DFT results

We ran r2SCAN on TiMnRuGa in F-43m and found that its net moment is 0.0 μB/atom.